## reaction Mo(CH3C(CH2)(CH3)N)((CH3)3CN)(N(CH3)2)2* → Mo((CH3)3CN)(N(CH3)2)2* + CH3C(CH2)(CH3)N* on Mo(110)
harmonic transition-state theory on rev-vdW-DF2 results
remark: this method missed its lab check on barriers; only an estimate, as no saddle converged
log10 of the forward rate constant in s⁻¹ (200 °C): 4.1
log10 of the forward rate constant in s⁻¹ (300 °C): 5.9
log10 of the forward rate constant in s⁻¹ (400 °C): 7.1
log10 of the backward rate constant in s⁻¹ (300 °C, per site at unit coverages): -8.5

## reaction Ru(Me-amd)* + H* → Ru* + HMe-amd* on Ru(10-15), HMe-amd: N,N'-dimethylacetamidine, Me-amd: N,N'-dimethylacetamidinate
harmonic transition-state theory on optB88-vdW//rev-vdW-DF2 results
remark: the same calculation in rev-vdW-DF2 missed its lab check on barriers; the saddle is only one stage's, and another may be higher; DFT didn't follow the whole path
log10 of the forward rate constant in s⁻¹ (200 °C, per site at unit coverages): -5.6
log10 of the forward rate constant in s⁻¹ (300 °C, per site at unit coverages): -2.6
log10 of the forward rate constant in s⁻¹ (400 °C, per site at unit coverages): -0.4
log10 of the backward rate constant in s⁻¹ (300 °C, per site at unit coverages): 2.2